{"formula": "Ge2Si", "sg": "Imma", "case": "shear strain of +1.5% between the [001] and [100] directions", "xc": "Tersoff (force field)", "energy relative to the unstrained structure [meV atom⁻¹]": 1.040, "τ_shear [GPa]": 1.022}
{"formula": "tungsten molybdenum telluride (WMoTe4)", "sg": "P-6m2", "case": "+1.6% strain along [1-100], no Poisson relaxation", "xc": "vdW-DF-cx", "energy relative to the unstrained structure [meV atom⁻¹]": 2.946, "uniaxial normal stress (compression negative) [GPa]": 2.104}
{"formula": "barium bismuth tantalum oxide (Ba2BiTaO6)", "sg": "R-3", "case": "(0001) plane strained biaxially by +2%, remaining dimensions unchanged", "xc": "DFT-PBE", "energy relative to the unstrained structure [meV atom⁻¹]": 10.90, "mean biaxial stress (tension positive) [GPa]": 5.318}
{"formula": "Ni-Mn-Ga compound Ni2MnGa", "sg": "Fm-3m", "case": "biaxial ε∥ = -1%, (001) plane", "xc": "PET-OMat-S (machine-learned potential)", "energy relative to the unstrained structure [meV atom⁻¹]": -0.529, "mean biaxial stress (tension positive) [GPa]": 0.669}